formula & symmetry & method & result \\
\hline
Cs4MnAs2Cl12 & R-3m & hybrid DFT (HSE06) & maximum magnitude of the atomic-sphere moment μ(Mn) 4.46 μ_B \\
KAl(SO4)2 & C2/m & r²SCAN shifted to the HSE06 gap & photon energy hν at the 1 per micron onset of direct absorption 9.19 eV; theoretical absorption threshold measured from the band-gap energy 1.33 eV; photon energy hν at the 10 per micron onset of direct absorption 9.82 eV; direct-transition absorption coefficient α(589 nm) 0.00 per μm; η_max of an ideal 0.5 μm thick solar cell (direct transitions only) 0.0 % \\
MgRhCuZn & Pmmm & DFT (r2SCAN) & G-modulus 60.0 GPa; Young's modulus 156 GPa; lateral contraction ratio ν 0.30; mass density 7.77 g cm⁻³; bulk modulus −V(∂P/∂V) 132 GPa; A^U 1.6 \\
Ni6GaGe & P4/mmm & DFT (r2SCAN) & average volume per atom 11.1 Å³ per atom \\
Sc2Co2Ga & Immm & DFT (r2SCAN) & worst-axis ρ_0λ 39.1 ×10⁻¹⁶ Ω m² \\
K2CuCr2O8·2H2O & P-1 & DFT (r2SCAN) & formation enthalpy -1.59 eV per atom \\
Sc2AlMoO6 & R3 & r²SCAN+U & largest on-site spin moment (sphere-integrated) 1.69 μ_B \\
C16H12Br2CuN8 & P-1 & r²SCAN+rVV10 & mean Bader effective charge Q_B of Cu 0.97 e; mean Bader effective charge Q_B of C 0.27 e; mean Bader effective charge Q_B of N -0.71 e; mean Bader effective charge Q_B of H 0.12 e; mean Bader effective charge Q_B of Br -0.56 e \\